Within r2SCAN+rVV10, a surface Ru atom (bonded to 9 Ru, and to Zn of the adsorbate; level with the adsorbate-free surface's top heavy atom; one of 3 alike) beside the adsorbed product of the step ZnEt* → Zn* + Et* (earlier: ZnEt2 dissociates at its bond to Et) on pristine Ru(0001) (adsorbate coverage of 0.99 per nm²) (remark: the product may have lower forms) is found to have a shortest bond length Ru-Ru of 2.56 Å, a longest bond length Ru-Ru of 2.81 Å and a bond length Ru-Zn (to the adsorbate) of 2.55 Å.